Relaxed structures from a DFT study of these cases:
- tricarbonyl(trimethylenemethane)ruthenium adsorbed on a full inhibitor layer of (dimethylamino)dimethyl(octyl)silane (bound by SiMe2(nOct)(NMe2) + H* → SiC10H23* + C2H7N; 2.8 per nm²) on amorphous SiO2 with 4.1 OH per nm²
- the reaction O-H* + Ru(tmm)(CO)3 → O-Ru(CO)3(tmm·H)* (Ru(tmm)(CO)3 = tricarbonyl(trimethylenemethane)ruthenium) at a full inhibitor layer of (dimethylamino)dimethyl(octyl)silane (bound by SiMe2(nOct)(NMe2) + H* → SiC10H23* + C2H7N; 2.8 per nm²) on amorphous SiO2 with 4.1 OH per nm²
- the reaction Ru(tmm)(CO)3 → Ru(tmm)(CO)2* + CO (Ru(tmm)(CO)3 = tricarbonyl(trimethylenemethane)ruthenium) at a full inhibitor layer of (dimethylamino)dimethyl(octyl)silane (bound by SiMe2(nOct)(NMe2) + H* → SiC10H23* + C2H7N; 2.8 per nm²) on amorphous SiO2 with 4.1 OH per nm²
- tricarbonyl(trimethylenemethane)ruthenium adsorbed on a full inhibitor layer of (dimethylamino)dimethyl(octyl)silane (bound by SiMe2(nOct)(NMe2) + H* → SiC10H23* + C2H7N; 2.8 per nm²), less one molecule per cell, on amorphous SiO2 with 4.1 OH per nm²
- the reaction O-H* + Ru(tmm)(CO)3 → O-Ru(CO)3(tmm·H)* (Ru(tmm)(CO)3 = tricarbonyl(trimethylenemethane)ruthenium) at a full inhibitor layer of (dimethylamino)dimethyl(octyl)silane (bound by SiMe2(nOct)(NMe2) + H* → SiC10H23* + C2H7N; 2.8 per nm²), less one molecule per cell, on amorphous SiO2 with 4.1 OH per nm²
- the reaction Ru(tmm)(CO)3 → Ru(tmm)(CO)2* + CO (Ru(tmm)(CO)3 = tricarbonyl(trimethylenemethane)ruthenium) at a full inhibitor layer of (dimethylamino)dimethyl(octyl)silane (bound by SiMe2(nOct)(NMe2) + H* → SiC10H23* + C2H7N; 2.8 per nm²), less one molecule per cell, on amorphous SiO2 with 4.1 OH per nm²

They can include metastable forms and reference structures, such as a clean host or a free molecule. Learned potentials proposed many of the starting structures, and made any amorphous part.

A slab (C30H78O60Si32), relaxed in r2SCAN+rVV10 with the first 34 atoms held:
200
Lattice="12.0481 0 0 -0.1842 12.0409 0 0 0 32.5" pbc="T T F"
H 6.495 8.504 6
H 1.397 2.37 6.221
H 5.891 4.253 6.189
H 11.44 11.547 6.236
O 0.269 11.591 6.618
O 0.771 2.226 6.933
O 8.161 3.645 7.092
H 10.633 4.226 7.212
Si 6.606 3.958 7.436
Si 6.571 8.685 7.449
Si 0.771 0.764 7.654
O 7.192 10.182 7.744
H 2.94 4.14 7.884
Si 9.444 3.98 8.027
O 5.941 2.668 8.148
O 7.549 7.546 8.092
O 5.076 8.57 8.086
O 2.237 0.405 8.21
O 6.488 5.182 8.481
O 9.145 0.083 8.704
O 11.695 0.874 8.784
O 9.067 5.368 8.81
O 3.884 10.753 8.875
O 9.703 2.679 8.951
Si 7.654 6.183 8.968
Si 7.948 10.878 9.001
Si 3.326 0.06 9.347
Si 10.2 1.178 9.301
Si 4.285 9.267 9.312
O 8.806 9.659 9.647
O 2.968 8.441 9.835
O 6.863 11.426 10.101
O 5.329 9.28 10.562
O 2.308 11.819 10.685
Si 3.01 4.3 9.334
O 3.02 5.895 9.477
O 4.472 1.162 9.66
Si 5.363 2.515 9.666
O 4.376 3.742 9.989
O 1.795 3.617 10.165
O 7.305 6.467 10.515
Si 2.857 7.027 10.585
O 6.53 2.63 10.798
O 10.351 1.091 10.902
Si 9.184 9.471 11.215
O 1.417 6.808 11.299
O 10.676 9.996 11.446
O 11.726 3.27 11.57
O 4.131 7.044 11.601
Si 1.291 3.324 11.68
Si 7.096 11.497 11.706
O 9.048 3.161 11.771
O 9.002 7.964 11.751
Si 10.456 2.344 11.937
Si 4.976 8.409 11.925
O 7.962 0.865 12.028
Si 7.609 2.437 11.996
Si 7.663 7.069 11.963
Si 1.999 0.304 12.127
O 8.158 10.353 12.107
O 1.97 1.937 12.217
O 0.304 11.843 12.305
O 6.411 7.958 12.522
O 1.668 4.587 12.663
Si 11.44 10.598 12.731
O 5.849 11.359 12.728
Si 1.152 6.133 12.753
O 3.994 9.277 12.871
O 7.968 5.901 13.018
O 0.328 9.374 13.224
O 11.665 6.198 13.298
O 2.717 11.622 13.266
O 10.764 1.784 13.417
O 7.094 2.77 13.499
O 1.913 7.164 13.774
O 10.369 11.182 13.814
Si 3.358 10.298 13.96
Si 1.138 8.505 14.321
H 7.899 10.262 14.353
Si 5.931 11.329 14.384
Si 10.3 0.638 14.457
O 9.344 4.188 14.496
Si 8.555 5.613 14.496
H 4.794 4.293 14.619
O 8.738 0.924 14.744
H 4.759 7.397 14.714
Si 7.414 1.868 14.842
Si 11.244 6.577 14.843
O 9.637 6.78 14.899
O 2.273 9.502 14.886
O 7.093 10.322 14.877
O 4.529 10.767 14.948
O 6.218 0.784 14.964
H 10.194 4.15 14.951
O -0.014 7.932 15.323
O 7.357 5.523 15.555
C 4.671 4.494 15.687
C 5.226 7.477 15.698
H 6.001 8.244 15.652
O 11.147 0.721 15.818
H 3.645 4.845 15.83
O 11.695 5.35 15.784
H 7.586 3.697 16.082
O 7.408 2.751 16.185
H 4.796 3.553 16.225
Si 5.854 5.818 16.242
H 9.917 9.741 16.247
H 2.062 0.28 16.331
H 4.452 7.826 16.39
H 8.647 10.844 16.793
H 0.689 2.799 16.945
H 0.714 10.203 16.871
C 9.646 10.466 17.019
H 4.613 0.882 17.103
H 1.992 3.962 17.181
Si 10.911 11.816 17.2
C 1.893 0.027 17.385
H 9.779 3.579 17.402
Si 11.812 5.014 17.42
C 1.012 3.651 17.548
H 2.148 7.162 17.525
H 3.388 10.707 17.487
C 0.547 11.08 17.504
H 7.917 7.086 17.651
H 9.38 5.262 17.773
H 1.62 0.969 17.873
C 10.113 4.468 17.944
H 11.772 7.409 18.023
H 9.581 9.924 17.966
C 3.003 11.582 18.024
C 4.246 0.633 18.105
C 6.239 5.787 18.068
H 6.739 4.835 18.294
H 9.621 1.328 18.41
H 6.797 1.833 18.441
C 0.264 6.53 18.398
C 7.15 6.965 18.429
H 6.57 7.896 18.401
H 3.77 1.544 18.493
C 1.763 6.838 18.5
H 0.506 10.694 18.534
C 10.607 0.897 18.601
H 1.137 3.31 18.579
H 5.829 11.517 18.574
H 11.309 1.72 18.744
H 5.324 5.801 18.67
H 2.312 5.923 18.754
H 4.059 8.465 18.944
C 5.413 0.28 19.02
H 10.094 4.227 19.009
H 9.522 7.997 19.039
H 2.77 11.244 19.042
C 6.3 1.473 19.349
H 1.62 8.85 19.256
H 11.92 6.363 19.412
H 10.548 0.337 19.538
C 2.067 7.896 19.557
H 5.664 2.3 19.693
H 8.395 5.911 19.839
C 7.868 6.87 19.771
C 3.55 8.093 19.843
H 8.309 8.967 19.843
H 8.639 2.833 19.936
C 8.856 8.018 19.912
H 4.826 11.915 19.958
H 8.006 0.382 20.078
H 4.005 7.121 20.074
H 11.274 9.184 20.234
C 7.336 1.178 20.426
H 1.565 7.606 20.49
H 5.84 9.515 20.48
H 7.142 6.881 20.591
C 8.143 2.409 20.811
H 3.394 10.033 20.764
C 3.805 9.046 21.005
C 10.667 9.227 21.149
H 10.077 10.15 21.075
H 7.493 3.184 21.225
H 10.294 7.104 21.233
C 9.718 8.036 21.164
H 6.829 0.78 21.312
C 5.277 9.191 21.365
H 1.057 10.515 21.35
H 8.91 2.18 21.554
H 5.68 8.21 21.641
H 3.25 8.696 21.885
H 7.604 10.545 22.011
H 9.085 8.075 22.058
H 5.148 11.158 22.214
H -0.126 11.467 22.247
C 0.459 10.544 22.265
H 0.151 8.415 22.418
C 11.596 9.327 22.35
C 5.526 10.172 22.503
C 6.998 10.272 22.879
H 1.148 10.601 23.109
H 7.37 9.315 23.252
H 11 9.369 23.269
H 4.941 9.867 23.378
H 7.17 11.021 23.654

A slab (C37H84O63RuSi32), relaxed in r2SCAN+rVV10 with the first 34 atoms held:
217
Lattice="12.0481 0 0 -0.1842 12.0409 0 0 0 32.5" pbc="T T F"
H 6.495 8.504 6
H 1.397 2.37 6.221
H 5.891 4.253 6.189
H 11.44 11.547 6.236
O 0.269 11.591 6.618
O 0.771 2.226 6.933
O 8.161 3.645 7.092
H 10.633 4.226 7.212
Si 6.606 3.958 7.436
Si 6.571 8.685 7.449
Si 0.771 0.764 7.654
O 7.192 10.182 7.744
H 2.94 4.14 7.884
Si 9.444 3.98 8.027
O 5.941 2.668 8.148
O 7.549 7.546 8.092
O 5.076 8.57 8.086
O 2.237 0.405 8.21
O 6.488 5.182 8.481
O 9.145 0.083 8.704
O 11.695 0.874 8.784
O 9.067 5.368 8.81
O 3.884 10.753 8.875
O 9.703 2.679 8.951
Si 7.654 6.183 8.968
Si 7.948 10.878 9.001
Si 3.326 0.06 9.347
Si 10.2 1.178 9.301
Si 4.285 9.267 9.312
O 8.806 9.659 9.647
O 2.968 8.441 9.835
O 6.863 11.426 10.101
O 5.329 9.28 10.562
O 2.308 11.819 10.685
Si 3.022 4.298 9.331
O 3.04 5.895 9.451
O 4.474 1.161 9.661
Si 5.373 2.509 9.676
O 4.385 3.738 9.994
O 1.801 3.625 10.163
O 7.312 6.429 10.538
Si 2.854 7.017 10.565
O 6.524 2.609 10.836
O 10.324 1.083 10.905
Si 9.197 9.454 11.209
O 1.403 6.78 11.251
O 10.691 9.975 11.447
O 11.719 3.248 11.546
O 4.128 7.028 11.584
Si 1.282 3.325 11.67
O 8.994 7.945 11.73
Si 7.112 11.464 11.705
O 9.04 3.153 11.806
Si 10.45 2.332 11.942
Si 4.949 8.407 11.905
Si 7.604 2.419 12.044
Si 7.638 7.083 11.98
Si 1.979 0.31 12.116
O 7.93 0.84 12.099
O 8.187 10.345 12.086
O 1.969 1.943 12.215
O 0.284 11.857 12.285
O 6.389 8.009 12.506
O 1.642 4.587 12.66
Si 1.12 6.137 12.717
Si 11.417 10.616 12.735
O 5.844 11.24 12.686
O 3.929 9.257 12.828
O 7.871 6.038 13.183
O 11.637 6.218 13.254
O 0.319 9.41 13.251
O 2.691 11.635 13.268
O 10.745 1.805 13.433
O 7.146 2.766 13.563
O 1.906 7.176 13.706
O 10.35 11.222 13.801
Si 3.326 10.288 13.918
Si 1.133 8.495 14.304
Si 5.971 11.209 14.33
Si 10.322 0.657 14.494
H 4.405 2.15 14.622
Si 8.193 6.322 14.766
Si 11.191 6.592 14.798
O 9.653 7.039 14.825
H 7.208 9.349 14.778
O 6.296 0.657 14.886
O 8.812 1.035 14.929
Si 7.397 1.843 14.913
O 2.28 9.482 14.876
O 7.19 10.314 14.865
O 4.53 10.724 14.882
H 3.429 3.562 15.028
H 5.186 3.69 15.032
H 4.107 7.296 15.129
C 4.356 3.027 15.263
O 0.029 7.887 15.316
H 4.63 5.646 15.399
O 7.136 7.407 15.376
O 8.309 4.992 15.629
O 11.53 5.34 15.727
O 11.269 0.687 15.796
H 7.723 4.22 15.83
C 4.474 6.604 15.893
O 7.131 2.745 16.202
H 4.121 0.553 16.306
H 10.581 9.564 16.307
H 0.579 2.66 16.503
H 9.096 10.487 16.515
H 1.953 3.771 16.588
H 3.673 6.491 16.631
Si 6.017 7.35 16.622
C 4.299 2.657 16.71
H 4.692 9.451 16.752
H 1.147 10.594 16.771
C 10.073 10.28 16.956
C 4.14 1.315 17.075
C 1.043 3.452 17.097
H 6.387 9.754 17.123
C 5.574 9.043 17.241
Si 11.11 11.808 17.189
Si 11.933 4.893 17.269
H 1.221 6.921 17.263
H 1.648 0.17 17.354
H 4.858 4.613 17.42
H 9.867 3.617 17.496
C 0.835 11.329 17.522
C 4.572 3.615 17.726
H 7.158 5.496 17.88
H 8.81 7.323 17.85
H 9.902 9.791 17.92
H 3.63 1.059 17.996
Ru 6.162 2.076 17.973
C 7.169 0.427 18.066
H 1.335 3.031 18.064
C 10.353 4.391 18.095
H 9.664 5.235 18.143
C 0.768 6.348 18.079
C 6.818 6.512 18.095
H 9.739 1.351 18.289
H 5.359 8.96 18.308
O 7.522 11.49 18.296
H 0.036 7.028 18.534
H 2.64 9.337 18.502
C 10.66 0.842 18.578
H 2.533 5.25 18.638
C 7.994 7.375 18.583
H 7.699 8.431 18.611
H 4.019 3.573 18.658
H 3.222 10.969 18.709
H 11.389 1.613 18.837
H 6.063 6.436 18.893
C 1.089 10.771 18.928
C 7.346 3.087 19.085
H 10.502 4.008 19.106
C 1.849 5.975 19.096
C 2.509 10.238 19.113
H 0.374 9.97 19.159
H 2.462 6.855 19.326
H 10.457 0.252 19.475
C 5.309 1.557 19.539
H 10.453 7.913 19.705
H 0.905 11.558 19.671
O 7.918 3.6 19.928
H 8.868 5.966 19.971
C 8.52 7.003 19.963
H 0.48 4.701 20.174
H 4.959 10.315 20.203
H 4.548 8.614 20.289
C 1.303 5.39 20.397
C 9.639 7.915 20.443
O 4.795 1.227 20.508
H 9.276 8.95 20.49
H 4.096 5.734 20.56
C 2.877 9.952 20.565
H 2.644 3.733 20.685
H 7.693 7.046 20.68
C 4.345 9.588 20.752
H 0.863 6.198 20.994
H 2.24 9.151 20.961
C 2.354 4.649 21.219
H 2.654 10.842 21.167
C 3.611 5.461 21.506
H 6.353 5.612 21.499
H 0.073 8.406 21.511
H 10.535 6.459 21.741
C 10.194 7.501 21.799
H 6.623 8.48 21.776
H 6.816 10.218 21.797
H 4.808 3.727 21.938
H 3.337 6.41 21.988
H 1.914 4.317 22.166
C 4.815 9.556 22.201
C 11.34 8.378 22.282
C 6.325 9.385 22.315
C 4.62 4.718 22.372
H 10.992 9.413 22.391
C 5.94 5.464 22.502
H 9.385 7.513 22.541
H 4.312 8.743 22.74
H 4.515 10.485 22.702
H 5.748 6.467 22.903
H 7.185 3.754 22.973
H 1.868 8.764 23.326
H 4.193 4.535 23.365
C 6.964 4.748 23.369
H 7.905 5.301 23.416
H 0.232 6.864 23.478
C -0.102 7.902 23.596
H 7.906 9.209 23.799
C 6.82 9.311 23.753
C 1.062 8.765 24.062
H 0.749 9.803 24.201
H 6.384 8.456 24.275
H 6.546 10.211 24.309
H 6.598 4.623 24.391
H 11.165 7.882 24.365
H 1.474 8.411 25.009

A slab (C37H84O63RuSi32), relaxed in r2SCAN+rVV10 with the first 34 atoms held:
217
Lattice="12.0481 0 0 -0.1842 12.0409 0 0 0 32.5" pbc="T T F"
H 6.495 8.504 6
H 1.397 2.37 6.221
H 5.891 4.253 6.189
H 11.44 11.547 6.236
O 0.269 11.591 6.618
O 0.771 2.226 6.933
O 8.161 3.645 7.092
H 10.633 4.226 7.212
Si 6.606 3.958 7.436
Si 6.571 8.685 7.449
Si 0.771 0.764 7.654
O 7.192 10.182 7.744
H 2.94 4.14 7.884
Si 9.444 3.98 8.027
O 5.941 2.668 8.148
O 7.549 7.546 8.092
O 5.076 8.57 8.086
O 2.237 0.405 8.21
O 6.488 5.182 8.481
O 9.145 0.083 8.704
O 11.695 0.874 8.784
O 9.067 5.368 8.81
O 3.884 10.753 8.875
O 9.703 2.679 8.951
Si 7.654 6.183 8.968
Si 7.948 10.878 9.001
Si 3.326 0.06 9.347
Si 10.2 1.178 9.301
Si 4.285 9.267 9.312
O 8.806 9.659 9.647
O 2.968 8.441 9.835
O 6.863 11.426 10.101
O 5.329 9.28 10.562
O 2.308 11.819 10.685
Si 3.023 4.297 9.331
O 3.043 5.894 9.449
O 4.474 1.161 9.661
Si 5.374 2.508 9.676
O 4.386 3.737 9.995
O 1.802 3.624 10.164
O 7.311 6.43 10.537
Si 2.856 7.016 10.563
O 6.527 2.608 10.833
O 10.325 1.082 10.906
O 1.405 6.776 11.246
Si 9.194 9.454 11.21
O 11.72 3.246 11.549
O 10.687 9.976 11.452
O 4.13 7.027 11.582
Si 1.283 3.322 11.671
O 8.993 7.944 11.729
Si 7.11 11.466 11.705
O 9.042 3.152 11.806
Si 10.451 2.33 11.944
Si 4.95 8.406 11.905
Si 7.605 2.419 12.043
Si 7.638 7.083 11.978
Si 1.978 0.306 12.117
O 7.932 0.84 12.099
O 8.182 10.343 12.087
O 1.968 1.939 12.216
O 0.284 11.85 12.29
O 6.39 8.01 12.506
O 1.646 4.584 12.66
Si 1.123 6.134 12.712
Si 11.414 10.613 12.742
O 5.839 11.249 12.684
O 3.931 9.256 12.829
O 7.87 6.035 13.179
O 11.64 6.216 13.247
O 0.307 9.403 13.263
O 2.691 11.631 13.269
O 10.743 1.803 13.436
O 7.144 2.769 13.56
O 1.91 7.172 13.701
O 10.348 11.222 13.809
Si 3.325 10.285 13.92
Si 1.133 8.485 14.306
Si 5.966 11.22 14.328
Si 10.316 0.658 14.499
H 4.479 2.256 14.608
Si 8.195 6.316 14.761
Si 11.19 6.579 14.792
O 9.654 7.036 14.817
H 7.215 9.367 14.754
O 6.287 0.668 14.885
O 8.806 1.039 14.93
Si 7.392 1.85 14.912
O 2.279 9.476 14.874
O 7.191 10.329 14.859
O 4.529 10.725 14.883
H 3.447 3.624 15.011
H 5.2 3.815 15.056
C 4.387 3.121 15.26
H 4.084 7.418 15.261
O 0.037 7.865 15.32
O 7.136 7.394 15.375
H 4.529 5.744 15.515
O 8.315 4.983 15.617
O 11.512 5.315 15.709
O 11.258 0.691 15.805
H 7.73 4.213 15.831
C 4.454 6.711 16.009
O 7.133 2.755 16.202
H 4.123 0.63 16.263
H 10.58 9.557 16.312
H 0.624 2.638 16.441
H 9.107 10.493 16.539
H 1.946 3.807 16.58
C 4.308 2.727 16.699
Si 6.063 7.389 16.66
H 4.91 9.593 16.743
H 3.689 6.645 16.79
H 1.152 10.548 16.761
C 4.134 1.379 17.044
C 10.087 10.277 16.969
C 1.042 3.433 17.063
Si 11.872 4.823 17.246
H 6.603 9.738 17.216
Si 11.135 11.8 17.188
H 1.683 0.145 17.258
C 5.723 9.104 17.274
H 9.862 3.437 17.404
H 4.873 4.666 17.446
H 1.028 6.932 17.366
C 0.867 11.319 17.484
C 4.575 3.667 17.732
H 3.601 1.116 17.949
H 7.196 5.507 17.872
H 8.846 7.365 17.885
H 9.924 9.79 17.935
Ru 6.15 2.105 17.97
H 1.336 3.001 18.024
C 10.282 4.249 18.004
H 9.553 5.06 17.994
C 7.182 0.475 18.079
C 0.622 6.276 18.143
C 6.865 6.519 18.118
H 5.438 9.023 18.325
O 7.575 11.565 18.323
H 9.792 1.317 18.379
H 2.683 9.36 18.501
C 10.73 0.811 18.614
H 2.467 5.271 18.62
H 11.899 6.871 18.649
C 8.045 7.359 18.637
H 4.017 3.612 18.66
H 7.736 8.405 18.74
H 3.286 10.991 18.652
H 11.463 1.582 18.859
H 6.109 6.425 18.912
C 1.154 10.824 18.907
H 10.403 3.899 19.031
C 7.307 3.12 19.109
C 1.733 5.907 19.129
C 2.57 10.281 19.087
H 0.436 10.043 19.193
H 2.279 6.811 19.427
H 10.57 0.199 19.506
C 5.282 1.565 19.52
H 0.997 11.645 19.618
H 10.473 7.968 19.775
H 9.031 5.902 19.893
O 7.838 3.638 19.976
C 8.612 6.908 19.977
H 0.468 4.454 20.103
H 5.039 10.301 20.154
H 4.552 8.62 20.259
C 1.232 5.19 20.38
O 4.748 1.219 20.473
C 9.676 7.849 20.521
C 2.949 10.032 20.543
H 2.696 3.627 20.583
H 3.985 5.744 20.592
H 7.796 6.832 20.704
H 9.247 8.85 20.664
C 4.401 9.607 20.717
H 0.725 5.918 21.025
H 2.282 9.276 20.976
H 2.777 10.953 21.115
C 2.333 4.485 21.166
C 3.517 5.377 21.514
H 0.172 8.228 21.512
H 6.212 5.814 21.581
H 10.607 6.316 21.698
H 6.618 8.364 21.729
H 6.922 10.087 21.699
H 4.871 3.74 21.85
C 10.283 7.357 21.827
H 3.161 6.27 22.046
H 1.915 4.062 22.086
C 6.39 9.301 22.249
C 4.891 9.565 22.158
C 4.578 4.673 22.348
C 11.462 8.191 22.306
H 11.141 9.229 22.461
C 5.814 5.534 22.563
H 9.507 7.334 22.603
H 4.348 8.792 22.716
H 4.659 10.518 22.65
H 7.224 3.922 22.892
H 5.52 6.471 23.049
H 4.155 4.378 23.316
H 2.02 8.504 23.275
C 6.903 4.849 23.374
H 0.362 6.62 23.419
H 7.783 5.486 23.482
C 0.05 7.658 23.583
H 7.983 9.05 23.708
C 6.907 9.234 23.678
C 1.242 8.485 24.042
H 6.417 8.433 24.237
H 0.951 9.521 24.234
H 6.714 10.17 24.209
H 6.548 4.597 24.376
H 11.341 7.624 24.375
H 1.685 8.087 24.957

A slab (C30H78O60Si32), relaxed in r2SCAN+rVV10 with the first 34 atoms held:
200
Lattice="12.0481 0 0 -0.1842 12.0409 0 0 0 32.5" pbc="T T F"
H 6.495 8.504 6
H 1.397 2.37 6.221
H 5.891 4.253 6.189
H 11.44 11.547 6.236
O 0.269 11.591 6.618
O 0.771 2.226 6.933
O 8.161 3.645 7.092
H 10.633 4.226 7.212
Si 6.606 3.958 7.436
Si 6.571 8.685 7.449
Si 0.771 0.764 7.654
O 7.192 10.182 7.744
H 2.94 4.14 7.884
Si 9.444 3.98 8.027
O 5.941 2.668 8.148
O 7.549 7.546 8.092
O 5.076 8.57 8.086
O 2.237 0.405 8.21
O 6.488 5.182 8.481
O 9.145 0.083 8.704
O 11.695 0.874 8.784
O 9.067 5.368 8.81
O 3.884 10.753 8.875
O 9.703 2.679 8.951
Si 7.654 6.183 8.968
Si 7.948 10.878 9.001
Si 3.326 0.06 9.347
Si 10.2 1.178 9.301
Si 4.285 9.267 9.312
O 8.806 9.659 9.647
O 2.968 8.441 9.835
O 6.863 11.426 10.101
O 5.329 9.28 10.562
O 2.308 11.819 10.685
Si 3.012 4.297 9.33
O 3.025 5.893 9.461
O 4.471 1.162 9.659
Si 5.361 2.514 9.663
O 4.376 3.742 9.989
O 1.797 3.609 10.155
O 7.316 6.455 10.523
Si 2.857 7.022 10.572
O 6.531 2.627 10.788
O 10.349 1.098 10.904
Si 9.179 9.472 11.219
O 1.41 6.794 11.27
O 10.666 10.002 11.475
O 11.723 3.281 11.553
O 4.131 7.036 11.589
Si 1.289 3.318 11.669
Si 7.094 11.505 11.706
O 9.038 3.175 11.761
O 8.999 7.965 11.755
Si 10.448 2.363 11.925
Si 4.975 8.4 11.917
O 7.957 0.873 12.036
Si 7.601 2.446 11.994
Si 7.663 7.066 11.972
Si 1.997 0.295 12.13
O 8.15 10.356 12.107
O 1.956 1.928 12.212
O 0.308 11.824 12.33
O 6.407 7.955 12.521
O 1.681 4.581 12.647
Si 1.158 6.125 12.728
O 5.845 11.363 12.724
Si 11.41 10.611 12.77
O 3.995 9.268 12.861
O 7.958 5.924 13.06
O 11.68 6.175 13.294
O 0.246 9.373 13.322
O 2.724 11.615 13.264
O 10.748 1.824 13.412
O 7.066 2.797 13.483
O 1.925 7.174 13.724
O 10.334 11.24 13.825
Si 3.368 10.288 13.951
Si 1.14 8.48 14.335
H 7.926 10.336 14.338
Si 5.932 11.356 14.38
Si 10.266 0.699 14.465
O 9.299 4.186 14.514
Si 8.56 5.636 14.531
O 8.71 0.994 14.76
Si 7.367 1.913 14.841
O 6.181 0.816 14.946
Si 11.276 6.511 14.853
O 9.679 6.773 14.911
H 4.856 7.454 14.902
O 2.284 9.483 14.867
O 7.138 10.405 14.888
O 4.543 10.753 14.938
H 10.141 4.121 14.982
O 0.059 7.828 15.368
H 4.483 4.576 15.562
O 7.392 5.588 15.633
H 6.178 8.429 15.564
O 11.667 5.229 15.747
O 11.113 0.816 15.823
C 5.415 7.69 15.811
H 10.437 9.739 15.995
H 7.472 3.75 16.078
O 7.317 2.8 16.18
H 1.328 11.381 16.227
H 4.716 8.159 16.51
H 0.666 2.532 16.63
C 4.801 4.827 16.577
Si 6.111 6.147 16.553
H 2.037 3.641 16.734
H 9.069 10.531 16.783
C 10.134 10.3 16.88
H 5.126 3.907 17.064
H 3.926 5.209 17.112
Si 11.147 11.842 17.132
C 1.105 3.341 17.219
H 3.22 10.029 17.178
C 0.924 11.464 17.242
Si -0.07 4.773 17.326
H 9.865 3.479 17.518
H 0.781 9.332 17.508
H 1.614 0.286 17.691
H 10.248 9.633 17.737
H 1.678 6.419 17.782
H 8.739 7.204 17.766
H 9.644 5.156 18.029
H 0.102 7.124 18.037
C 1.25 10.18 18.017
C 10.332 4.306 18.062
H 1.357 2.944 18.205
C 0.693 6.22 18.226
H 7.553 8.425 18.156
C 2.749 9.912 18.158
H 5.353 10.795 18.16
C 6.787 6.399 18.275
C 7.908 7.429 18.448
H 2.906 8.868 18.456
H 9.704 0.96 18.611
H 7.134 5.419 18.633
C 10.76 0.688 18.664
H 11.337 1.598 18.839
H 5.945 6.664 18.931
H 3.232 11.867 18.929
H 0.794 10.216 19.017
H 10.424 3.997 19.106
C 4.961 10.627 19.172
C 3.45 10.817 19.16
H 7.577 11.603 19.165
H 5.198 9.582 19.419
H 10.893 0.038 19.534
H 10.464 8.096 19.597
C 0.831 6.006 19.738
H 9.32 9.421 19.718
H 5.606 0.551 19.911
C 8.416 7.475 19.886
H 1.279 5.027 19.951
H 2.691 7.033 20.04
H 1.282 8.071 20.121
C 9.569 8.438 20.135
H 11.88 5.985 20.191
H 8.715 6.464 20.194
H 3.048 10.634 20.166
C 7.181 11.382 20.163
C 5.668 11.55 20.152
C 1.664 7.086 20.42
H 7.42 10.33 20.355
H 7.576 7.746 20.54
H 7.845 1.277 21.013
H 9.125 0.081 21.212
C 8.043 0.219 21.205
H 5.279 11.372 21.163
H 11.892 9.311 21.337
H 4.136 8.306 21.35
H 10.697 10.585 21.483
C 9.886 8.602 21.616
C 1.654 6.982 21.939
C 10.994 9.61 21.889
H 10.163 7.629 22.044
H 6.397 9.344 22.012
H 8.97 8.911 22.131
H 2.067 6.012 22.242
H 7.485 12.029 22.206
H 0.612 6.99 22.279
H 2.004 9.068 22.338
C 3.92 8.099 22.406
H 4.323 7.099 22.61
C 2.415 8.099 22.647
C 6.154 9.116 23.052
H 4.247 10.119 23.061
H 6.581 8.135 23.281
C 4.649 9.121 23.27
C 11.339 9.772 23.368
H 0.154 10.438 23.461
H 2.233 8.026 23.725
H 6.659 9.854 23.679
H 11.659 8.804 23.77
H 9.826 11.265 23.796
H 9.347 9.628 24.24
C 10.19 10.319 24.207
H 4.427 8.921 24.324
H 10.507 10.5 25.235
